Calculated properties

We ran SG4 on MgPt₆Pd (Fm-3m, cubic) (remark: doubtful) and found that its density of states within about 0.2 eV of the Fermi level is 0.993 states/eV per atom.
When Ru₂Al (P-3m1, trigonal) is calculated with LDA (remark: not the ground state), the density of states within about 0.2 eV of the Fermi level is 0.856 states/eV per atom, the spin polarisation near the Fermi level is 0.67 % and the largest spin moment on one atom is 1.104 μB.